Calculated properties

At the SevenNet-l3i5+D3(BJ) (machine-learned potential) level, KLaZr2O6 (space group No. 12) shows a shear modulus (Hill average) of 31.24 GPa, a Young's modulus (Hill average) of 81.63 GPa, a Poisson's ratio (Hill average) of 0.306, a longitudinal speed of sound in a polycrystal of 5.300 km/s, a transverse speed of sound in a polycrystal of 2.799 km/s and an elastic Debye temperature of 349.1 K.

At the PET-MAD-S 1.6 (machine-learned potential) level, BaKBiTe3 (space group P21/m) shows a shear modulus (Hill average) of 13.98 GPa, a Young's modulus (Hill average) of 35.26 GPa, a Poisson's ratio (Hill average) of 0.261, a longitudinal speed of sound in a polycrystal of 2.844 km/s, a transverse speed of sound in a polycrystal of 1.617 km/s and an elastic Debye temperature of 156.8 K.

According to MACE-MPA-0 (machine-learned potential), In3BSb4 (space group No. 38) has a shear modulus (Hill average) of 15.96 GPa, a Young's modulus (Hill average) of 42.95 GPa, a Poisson's ratio (Hill average) of 0.346, a Vickers hardness (empirical estimate) of 2.410 GPa, a longitudinal speed of sound in a polycrystal of 3.477 km/s and a transverse speed of sound in a polycrystal of 1.689 km/s.

At the PET-OMAD-S (machine-learned potential) level, Li2CaGe (space group No. 225) shows a shear modulus (Hill average) of 23.08 GPa, a Young's modulus (Hill average) of 57.93 GPa, an elastic constant C11 of 61.56 GPa, an elastic constant C12 of 28.36 GPa, an elastic constant C44 of 28.78 GPa and a Poisson's ratio (Hill average) of 0.255.

At the r²SCAN level, Rb2GeH5F (space group No. 107) (on the lattice of Rb2SiH5F) shows a shear modulus (Hill average) of 9.88 GPa, a Young's modulus (Hill average) of 25.67 GPa, an elastic constant C11 of 39.36 GPa, an elastic constant C12 of 14.56 GPa and an elastic constant C13 of 14.74 GPa.

According to MACE-MPA-0 (machine-learned potential), Pd2CoSn4 (space group No. 12) has a shear modulus (Hill average) of 23.67 GPa, a Young's modulus (Hill average) of 63.95 GPa, a Poisson's ratio (Hill average) of 0.351, a longitudinal speed of sound in a polycrystal of 3.449 km/s, a transverse speed of sound in a polycrystal of 1.653 km/s and an elastic Debye temperature of 202.4 K.

At the PET-OMAD-S+D3(BJ) (machine-learned potential) level, PbCd3S4 (space group No. 9) shows a shear modulus (Hill average) of 14.34 GPa, a Young's modulus (Hill average) of 38.64 GPa, a highest zone-centre vibration of the computed cell of 312.9 cm⁻¹, an energy relative to the Pm order of -18.47 meV/atom, a Poisson's ratio (Hill average) of 0.347 and a longitudinal speed of sound in a polycrystal of 3.275 km/s.

At the r²SCAN level, kesterite Cu2ZnSiS4 shows a shear modulus (Hill average) of 38.20 GPa, a Young's modulus (Hill average) of 99.88 GPa, an elastic constant C11 of 118.4 GPa, an elastic constant C12 of 67.89 GPa and an elastic constant C13 of 71.54 GPa.

According to PET-OMat-S (machine-learned potential), ScZnGa (space group No. 189) has a shear modulus (Hill average) of 30.72 GPa, a Young's modulus (Hill average) of 81.20 GPa, an elastic constant C11 of 127.5 GPa, an elastic constant C12 of 34.05 GPa, an elastic constant C13 of 71.69 GPa and an elastic constant C33 of 78.09 GPa.

According to PET-OMat-S (machine-learned potential), Al2Mo2AgCu3 (space group No. 99) has a shear modulus (Hill average) of 54.49 GPa, a Young's modulus (Hill average) of 145.9 GPa, an elastic constant C11 of 247.5 GPa, an elastic constant C12 of 94.99 GPa, an elastic constant C13 of 130.2 GPa and an elastic constant C33 of 165.8 GPa.

At the GGA-PBEsol level, MgSc2SiO6 (space group No. 148) shows a shear modulus (Hill average) of 93.01 GPa, a Young's modulus (Hill average) of 231.9 GPa, an elastic constant C11 of 337.2 GPa, an elastic constant C12 of 131.6 GPa and an elastic constant C13 of 54.53 GPa.

According to GGA-PBEsol, ordered Cd0.4Hg0.4Zn0.2Se (space group No. 119) has a shear modulus (Hill average) of 16.32 GPa, a Young's modulus (Hill average) of 44.47 GPa, an elastic constant C11 of 80.09 GPa, an elastic constant C12 of 33.41 GPa, an elastic constant C13 of 47.96 GPa and an elastic constant C33 of 66.98 GPa.

According to Stillinger-Weber (force field), ordered Cd0.125Zn0.875S0.625Se0.375 (space group No. 156) has a shear modulus (Hill average) of 34.50 GPa, a Young's modulus (Hill average) of 90.48 GPa, an elastic constant C11 of 121.8 GPa, an elastic constant C12 of 56.32 GPa, an elastic constant C13 of 55.30 GPa and an elastic constant C33 of 143.4 GPa.

According to SevenNet-0+D3(BJ) (machine-learned potential), C10Br8N2 (space group P21/c) has a shear modulus (Hill average) of 4.36 GPa, a Young's modulus (Hill average) of 11.80 GPa and a Poisson's ratio (Hill average) of 0.352.

According to MACE-MPA-0 (machine-learned potential), Y3Co7Ru2 (space group No. 166) has a shear modulus (Hill average) of 42.00 GPa, a Young's modulus (Hill average) of 114.2 GPa, an elastic constant C11 of 197.7 GPa, an elastic constant C12 of 108.7 GPa, an elastic constant C13 of 97.06 GPa and an elastic constant C33 of 219.8 GPa.

According to PBEsol+D3, AlSI (space group No. 11) (remark: doubtful: it relaxed to a cell whose proportions differ from the given one's by over 8%) has a shear modulus (Hill average) of 13.77 GPa, a Young's modulus (Hill average) of 34.00 GPa and a Poisson's ratio (Hill average) of 0.234.

According to DFT-LDA, PbO (space group Fm-3m) has a shear modulus (Hill average) of 41.54 GPa, a Young's modulus (Hill average) of 110.7 GPa, an elastic constant C11 of 201.3 GPa, an elastic constant C12 of 64.66 GPa, an elastic constant C44 of 29.43 GPa and a Poisson's ratio (Hill average) of 0.333.

At the DFT-LDA level, HgAl2Te4 (space group No. 111) shows a shear modulus (Hill average) of 17.74 GPa, a Young's modulus (Hill average) of 45.97 GPa, an elastic constant C11 of 54.79 GPa, an elastic constant C12 of 37.89 GPa and an elastic constant C13 of 26.35 GPa.

According to MACE-MPA-0 (machine-learned potential), TiNb6Al (space group Amm2) has a shear modulus (Hill average) of 34.78 GPa, a Young's modulus (Hill average) of 96.71 GPa, a Poisson's ratio (Hill average) of 0.390, a longitudinal speed of sound in a polycrystal of 5.127 km/s, a transverse speed of sound in a polycrystal of 2.174 km/s and an elastic Debye temperature of 280.1 K.

At the r²SCAN level, double perovskite Sr2AlNbO6 shows a shear modulus (Hill average) of 117.5 GPa, a Young's modulus (Hill average) of 291.0 GPa, an elastic constant C11 of 321.9 GPa, an elastic constant C12 of 117.6 GPa and an elastic constant C44 of 129.0 GPa.

According to MEAM (force field), NiFeCo6 (space group No. 65) has a shear modulus (Hill average) of 81.48 GPa, a Young's modulus (Hill average) of 215.5 GPa, a Poisson's ratio (Hill average) of 0.322, a longitudinal speed of sound in a polycrystal of 5.972 km/s, a transverse speed of sound in a polycrystal of 3.058 km/s and an elastic Debye temperature of 456.5 K.

According to SevenNet-0 (machine-learned potential), In6S2OSe6 (space group No. 44) has a shear modulus (Hill average) of 8.34 GPa, a Young's modulus (Hill average) of 21.29 GPa, a Poisson's ratio (Hill average) of 0.277, a longitudinal speed of sound in a polycrystal of 2.411 km/s, a transverse speed of sound in a polycrystal of 1.339 km/s and an elastic Debye temperature of 143.5 K.

At the PET-MAD-S 1.6 (machine-learned potential) level, Al4NP2As (space group No. 25) shows a shear modulus (Hill average) of 58.40 GPa, a Young's modulus (Hill average) of 145.4 GPa, a Poisson's ratio (Hill average) of 0.244, a Vickers hardness (empirical estimate) of 8.819 GPa, a longitudinal speed of sound in a polycrystal of 7.599 km/s and a transverse speed of sound in a polycrystal of 4.419 km/s.

At the PET-OMat-S (machine-learned potential) level, TiWMo2Co12 (space group No. 187) shows a shear modulus (Hill average) of 120.8 GPa, a Young's modulus (Hill average) of 306.7 GPa, an elastic constant C11 of 398.9 GPa, an elastic constant C12 of 157.7 GPa, an elastic constant C13 of 115.1 GPa and an elastic constant C33 of 423.4 GPa.

At the PET-OMat-S (machine-learned potential) level, Hf6CoTe2 (space group No. 189) shows a shear modulus (Hill average) of 41.27 GPa, a Young's modulus (Hill average) of 110.5 GPa, an elastic constant C11 of 165.4 GPa, an elastic constant C12 of 80.16 GPa, an elastic constant C13 of 102.9 GPa and an elastic constant C33 of 126.6 GPa.

According to PET-OMat-S (machine-learned potential), ScMn2Al5 (space group No. 139) has a shear modulus (Hill average) of 75.25 GPa, a Young's modulus (Hill average) of 181.4 GPa, a Poisson's ratio (Hill average) of 0.206, a longitudinal speed of sound in a polycrystal of 7.182 km/s, a transverse speed of sound in a polycrystal of 4.372 km/s and an elastic Debye temperature of 579.5 K.

At the PET-OMat-S (machine-learned potential) level, ordered Ti0.8Zr0.2Fe (space group No. 123) (at 6 GPa) shows a shear modulus (Hill average) of 86.15 GPa, a Young's modulus (Hill average) of 226.1 GPa, an elastic constant C11 of 355.8 GPa, an elastic constant C12 of 103.4 GPa, an elastic constant C13 of 137.0 GPa and an elastic constant C33 of 341.6 GPa.

According to GGA-PBEsol, GaP (space group No. 205) has a shear modulus (Hill average) of 57.82 GPa, a Young's modulus (Hill average) of 140.3 GPa, an elastic constant C11 of 156.2 GPa, an elastic constant C12 of 44.16 GPa and an elastic constant C44 of 59.07 GPa. Experimentally, GaP (F-43m) has a shear modulus of 56.5 GPa and a Young's modulus of 140 GPa.

According to PET-OMAD-S (machine-learned potential), BAl3PSb3 (space group No. 160) has a shear modulus (Hill average) of 16.46 GPa, a Young's modulus (Hill average) of 45.13 GPa, an elastic constant C11 of 67.94 GPa, an elastic constant C12 of 54.30 GPa, an elastic constant C13 of 38.54 GPa and an elastic constant C33 of 136.3 GPa.

At the SevenNet-0 (machine-learned potential) level, Ag2MgGeS2Se2 (space group Fmm2) shows a shear modulus (Hill average) of 11.40 GPa, a Young's modulus (Hill average) of 31.59 GPa, a Poisson's ratio (Hill average) of 0.386, a longitudinal speed of sound in a polycrystal of 3.708 km/s, a transverse speed of sound in a polycrystal of 1.597 km/s and an elastic Debye temperature of 184.1 K.

At the SevenNet-l3i5 (machine-learned potential) level, MgHg2Zn3Te6 (space group No. 156) shows a shear modulus (Hill average) of 13.98 GPa, a Young's modulus (Hill average) of 37.23 GPa, an elastic constant C11 of 54.31 GPa, an elastic constant C12 of 29.59 GPa, an elastic constant C13 of 23.00 GPa and an elastic constant C33 of 71.76 GPa.

According to PET-OMat-S (machine-learned potential), CaAgAl4Ge2 (space group R-3m) has a shear modulus (Hill average) of 30.09 GPa, a Young's modulus (Hill average) of 77.60 GPa, an elastic constant C11 of 104.7 GPa, an elastic constant C12 of 46.63 GPa, an elastic constant C13 of 38.43 GPa and an elastic constant C33 of 98.18 GPa.